{"compound": "InGaZnO4 in a low-density amorphous state at 5.24 g/cm³", "system": "O atom (bonded to 1 In, 1 Ga and 1 Zn at 1.83 to 2.05 Å) (the higher in coupling of 2 such), non-defective cell, melt-quench realization 7", "method": "LAK on r2SCAN geometries", "remark": "such values missed their lab check; a learned potential made the glass", "oxygen-17 quadrupolar coupling C_Q [MHz]": 4.44}
{"compound": "clean ruthenium (0001) surface", "system": "reaction Hf(OtBu)4 → Hf(OtBu)3* + OtBu* (Hf(OtBu)4 = tetrakis(tert-butoxo)hafnium) at a full inhibitor layer of acetic acid (bound by AcOH → C2H3O2* + ½ H2; 7.6 per nm²), less one molecule per cell,, in-plane cell area 1.57 nm², pressure of the gas 10 Pa", "method": "transition-state theory on r2SCAN+rVV10", "remark": "not checked against measurements; from a constrained structure, not a true saddle; with estimated vibrations", "base-10 logarithm of the Arrhenius A factor for reaction from the adsorbed precursor state in s⁻¹ at 250 °C": 11.8, "log10(k/s⁻¹) from the adsorbed state at 250 °C": -19.4}
{"compound": "neutral Ge atom interacting with a neutral Sb atom in vacuum", "system": "lowest electronic state identified", "method": "scalar-relativistic r2SCAN", "energy of the highest occupied orbital at an internuclear distance of 2.2 Å [eV]": -5.79}
{"compound": "clean tungsten (110) surface", "system": "reaction Hf(MeCp)2Me(OMe) → Hf(MeCp)2(OMe)* + Me* (Hf(MeCp)2Me(OMe) = methoxo(methyl)bis(methylcyclopentadienyl)hafnium) at a full inhibitor layer of (dimethylamino)trimethylsilane (bound by SiMe3(NMe2) → SiC5H14N* + ½ H2; 2.0 per nm²), in-plane cell area 1.48 nm²", "method": "r2SCAN+rVV10", "remark": "an unconfirmed saddle; the inhibitors move aside, over an unknown barrier", "net Bader charge of the reacting W atom at the TS [e]": 0.09, "net Bader charge of the reacting Hf atom at the TS [e]": 2.17, "net Bader charge of the reacting C atom at the TS [e]": -0.48}
{"compound": "monoclinic hafnia", "space_group": "P21/c, No. 14", "system": "V(Hf), net spin moment: 1 μB for charge +1, 0 μB for charge 0", "method": "HISS", "remark": "the same atoms are lower as another defect; such values missed their lab check", "E(q = +1, R_eq of q = 0) − E(q = +1, R_eq of q = +1) [eV]": 1.37, "mean number of phonons emitted (Huang–Rhys factor) on relaxing in charge state +1 from the charge 0 geometry": 40, "effective phonon energy at charge +1, +1/0 configuration coordinate [meV]": 30, "E(q = 0, R_eq of q = +1) − E(q = 0, R_eq of q = 0) [eV]": 1.58, "mean number of phonons emitted (Huang–Rhys factor) on relaxing in charge state 0 from the charge +1 geometry": 42, "effective phonon energy at charge 0, +1/0 configuration coordinate [meV]": 34}
{"compound": "Si4O5N2 on (001) silicon", "system": "O atom (bonded to 2 Si at 1.62 to 1.63 Å with an angle of 125°; 5.4 Å into the amorphous Si4O5N2 from the interface) in a stack", "method": "HSE06 ΔSCF", "remark": "atoms' shifts narrowly missed their lab check; one small model of the interface", "E_B − ⟨E_B⟩ for O 1s (average taken inside the amorphous Si4O5N2) [eV]": -0.07}
{"compound": "free-standing ZrO2 slab (parent phase: polar orthorhombic Pca21, orientation: (100), cation layers: 8)", "system": "polar axis along c, in-plane lattice parameters relaxed, areas refer to the as-cut cell, clean surfaces", "method": "one-shot HSE06 on r2SCAN+rVV10 orbitals and geometries", "remark": "not checked against measurements", "relative energy of the parent bulk polymorph, referenced to bulk monoclinic P21/c [meV per cation]": 62.4}
{"compound": "elementary step SiBrCl2* + * → SiBrCl* + Cl* on C54-TiSi2(111) with Si termination", "method": "optB88-vdW//rev-vdW-DF2", "remark": "the same calculation in rev-vdW-DF2 missed its lab check", "transition-state energy relative to the adsorbed reactant [eV]": 0.21}
{"compound": "gas-phase reaction BBr3(PH3) → BBr3 + PH3", "method": "a collision-limit estimate on PBE0-D3(BJ)", "remark": "not checked against measurements", "upper limit of log10 k∞ (k∞ in s⁻¹) at 200 °C": 11.4, "upper limit of log10 k∞ (k∞ in s⁻¹) at 300 °C": 12.4}
{"compound": "the reaction Si2H6* → 2 SiH3* on Ni/Si-terminated NiSi(111)", "method": "harmonic transition-state theory on rev-vdW-DF2", "remark": "this method missed its lab check on barriers", "log10(k_f/s⁻¹) at 200 °C": 7.5, "log10(k_f/s⁻¹) at 300 °C": 8.4, "log10(k_f/s⁻¹) at 400 °C": 9.1, "log10 of the reverse rate constant in s⁻¹ at 300 °C, per site at unit coverages": -4.9, "base-10 logarithm of the reactive sticking coefficient at 300 °C": -4.5}
{"compound": "nitrogen incorporated in place of oxygen in an amorphous In-Ga-O network (In-to-Ga ratio of 3 to 1)", "system": "on a host O site, original nearest neighbours Ga (1.84 Å), Ga (1.98 Å), In (2.24 Å) and In (2.43 Å)", "method": "HISS", "remark": "a learned potential made the glass; not checked against measurements, and a related check on crystals missed; one site in one model", "V_O filling energy per ½N2 (charge 0 vacant, -1 occupied, ε_F at the CBM, negative if energy is released) [eV]": -0.62, "V_O filling energy per ½N2 (charge +2 vacant, -1 occupied, ε_F at the CBM, negative if energy is released) [eV]": -0.19}
{"compound": "(C, O)-codoped wurtzite Al0.67Sc0.33N (2.08% and 2.08% of anion sites, respectively)", "system": "σ = 0, single SQS configuration, Al32Sc16CN46O", "method": "GGA-PBEsol", "piezoelectrically stiffened longitudinal sound velocity along the c axis [km s⁻¹]": 8.46}